Calculated properties

WVS4, sheet, on the lattice of WMoS4 by PBE -> work function φ 5.8 eV